Computed values

Ga2 N3 Ti5 (R-3m) | r2SCAN | calculated bandgap: 0.00 eV
Bi1 C3 Zr4 (P63/mmc) | r2SCAN | magnetic moment per atom: 0.00 μ_B/atom
L12 FePt3, (111) face | r2SCAN | surface energy: 1.88 J/m^2
Ca2NCl (R-3m) | HSE06 | calculated bandgap: 3.47 eV
Hf6C2N3 (P-31m), dilute W solute | r2SCAN | dissolution energy of tungsten: 1.89 eV | solution energy of W referenced to its chemical potential at saturation: 2.07 eV | volume change per W solute atom: -5.2 Å³
ScB3O6 (Ibam) | r2SCAN | calculated density: 3.23 g/cm³ | energy relative to the most stable decomposition products: 67 meV/atom | cohesive energy (E_coh): 6.82 eV per atom
Ru2NbAl (Fm-3m), (331) surface | r2SCAN | workfunction: 4.39 eV
Al3 Cu1 Er3 Ge2 (P-62m) | PBEsol | calculated density: 7.84 g/cm³ | energy relative to the most stable decomposition products: -42 meV/atom | total density of states (TDOS) at E_F: 0.40 per eV per atom
Fe1 Ga2 Pd9 (P4/mmm) | r2SCAN | formation energy from the elements: -0.35 eV per atom
Mg8PdPt2 (Immm), (001) surface | r2SCAN | surface energy: 1.04 J/m^2
Au2 La6 N1 (P21/c), (10-2) face | r2SCAN | surface energy: 0.77 J/m^2
Ca1 Sn1 Sr1 (Pnma) | the study of doping limits (r2SCAN, against HSE06's band edges) | n-type doping limit (E_CBM − E_F): -0.75 eV | E_F − E_V at the p-type doping limit: -0.58 eV